β-Si3N4(0001) slab carrying 6.0 OH and 6.0 NH surface groups per nm², tetrakis(dimethylamido)hafnium adsorbed on a full inhibitor layer of bis(dimethylamino)dimethylsilane (bound by SiMe2(NMe2)2 + H* → SiC4H12N* + C2H7N; 2.0 per nm²), supercell area of 1.50 nm² | transition-state theory on ωB97M-V//r2SCAN+rVV10 (remark: not checked against measurements; the slab has a lower form; with estimated vibrations) | base-10 logarithm of the rate constant for desorption of the intact molecule in s⁻¹ at 150 °C 12.8
bare W(110), reaction [C4H10O3P]H* + HfCp2Me2 → [C4H10O3P]Hf(C5H5)2Me* + CH4 (HfCp2Me2 = bis(cyclopentadienyl)dimethylhafnium) at a full inhibitor layer of butylphosphonic acid (bound by BuPO3H2 → PC4H10O3* + ½ H2; 5.4 per nm²), 1.48 nm² cell, gas at 10 Pa | transition-state theory on rev-vdW-DF2//r2SCAN+rVV10 (remark: not checked against measurements; from a constrained structure, not a true saddle; the final products' energy is unknown; with estimated vibrations) | log10(net TOF / s⁻¹) at 150 °C, without competing reactions -57.2 | log10(net TOF / s⁻¹) at 250 °C, without competing reactions -47.1 | log10(net TOF / s⁻¹) at 350 °C, without competing reactions -40.1
NH2 adsorbed on Mo(110) precovered with 7.1 NH per nm², 1.12 nm² cell | RPBE//rev-vdW-DF2 (remark: the same calculation in rev-vdW-DF2 missed its lab check on clean surfaces; the layer has a lower arrangement that the search missed; the search may have missed a lower arrangement of the layer) | energy of formation from NH3(g) and H2(g) -0.44 eV | E_ads − E_ads(clean surface), positive if weaker 0.29 eV
TiN(111), with a full layer of O in the places of the next N, and H on one O in three, C atom (in C5H14AlO; bonded to H, O and 2 C) of reacted AlMe2(OiPr) (turned into C5H14AlO (with H from the slab, on O)), coverage 1.08 per nm² | r2SCAN on r2SCAN+rVV10 geometries (remark: an idealized termination; other products may be lower) | ground-state partial charge on C from Bader analysis 0.47 e